Computed values

- intermetallic La12Ni6Au in #204: r²SCAN plasma energy 2.08 eV, rms electron group velocity at EF 2.36 ×10⁵ m/s, ρ0 × λ 29.2 ×10⁻¹⁶ Ω m²